Q: What does rev-vdW-DF2 give for SiSbTe3 (Cm)?
A: The volume is 29 Å³ per atom.

Q: What does SG4 give for Ni3Pd3Sn2 (P21/m) (+3% shear strain between [001] and [010])?
A: The calculated band gap is 0.0 eV.

Task: estimate the SevenNet-0+D3(BJ) (machine-learned potential) result for VNO5 (P4/nmm).
Answer: elastic constant C44 24.64 GPa, Poisson's ratio (Hill average) 0.257, longitudinal speed of sound in a polycrystal 6.767 km/s, transverse speed of sound in a polycrystal 3.873 km/s and elastic Debye temperature 579.4 K

Task: estimate the SevenNet-0 (machine-learned potential) result for Ca2TlGaN2 (P4mm).
Answer: shear modulus (Hill average) 24.69 GPa, Young's modulus (Hill average) 64.28 GPa, elastic constant C11 90.62 GPa, elastic constant C12 34.41 GPa, elastic constant C13 40.88 GPa and elastic constant C33 73.63 GPa

Task: estimate the GGA-PBEsol result for MgRuO4 (I4_1/a).
Answer: density of states within about 0.4 eV of the Fermi level 0.535 states/eV per atom, spin polarisation near the Fermi level 14.57 % and largest spin moment on one atom 0.417 μB

Q: What does HSE06 give for Cd2SSe (P3m1)?
A: The calculated smallest direct gap is 1.449 eV.

Q: What does rev-vdW-DF2 give for In6PBi2Sb3 (Cm) (+3% uniaxial strain along [001], other dimensions held)?
A: The density of states within about 0.4 eV of the Fermi level is 0.122 states/eV per atom.

Q: What does r²SCAN give for HfNi2Ru4Zn (Amm2) (-2.25% biaxial strain in the (001) plane, other dimensions held)?
A: The density of states within about 0.2 eV of the Fermi level is 0.846 states/eV per atom, the energy relative to the unstrained cell is 23.74 meV/atom and the mean in-plane stress, positive in tension is -13.14 GPa.

Q: What does r²SCAN give for YScCu2O2Se2 (P4mm)?
A: The volume is 16 Å³ per atom.

Task: estimate the GGA-PBEsol result for Li5Ge (R32).
Answer: volume 16 Å³ per atom

Q: What does PET-OMat-S (machine-learned potential) give for Mn3Ga (P6_3/mmc) (at 4 GPa) (remark: not the ground state)?
A: The volume is 12 Å³ per atom.

Q: What does LDA give for Ir5CoNi2 (I4/mmm)?
A: The density of states within about 0.2 eV of the Fermi level is 1.714 states/eV per atom, the spin polarisation near the Fermi level is -6.89 % and the largest spin moment on one atom is 1.147 μB.